First-principles data

Cu₂Ga₃NiSc₂Zr (Amm2) by DFT (PBEsol) → bulk elastic modulus 123 GPa